Calculated properties

Calculations on ordered Zn0.75Hg0.25Te (R3m) with GGA-PBE yield a mass density of 6.023 g cm⁻³, an average distance from each atom to its closest neighbor of 2.697 Å, a unit cell dimension a of 4.450 Å, a lattice parameter c of 43.75 Å and a mean Zn-site bond distance (CN = 4) of 2.699 Å.

Calculations on HfIrSi2 (Pmma) with GGA-PBE yield an enthalpy of formation of -0.52 eV/atom.

Calculations on ordered Cd0.5Zn0.5Se (P63mc) (under biaxial strain of -1.5% in the (0001) plane) with PET-OMat-S (machine-learned potential) (remark: without LO-TO splitting) yield an ω_max(Γ) of 225 cm^-1.

Calculations on ordered Zn2Ge0.5Si0.5O4 (I-4) with PW91 yield an electron effective mass m* of 0.29 m0.

Calculations on Li2Ag (P6/mmm) with PET-OMat-S (machine-learned potential) yield an incompressibility of 33 GPa.

Calculations on KGaSiO4 (P63) with GGA-PBEsol yield a reciprocal of the direction-averaged inverse hole effective mass of 2.517 m0.

With GGA-PBEsol, we obtain for corundum-type In2O3 (R-3c) an electron effective mass m* of 0.15 m0. Experiment gives In2O3 (Ia-3) an electron mass of 0.3 m_e (crystalline).

Calculations on TaMo5N6 (P-6m2) with PET-OMat-S (machine-learned potential) yield a lowest Γ-point phonon frequency excluding acoustic modes (imaginary reported as negative) of 59.13 cm^-1.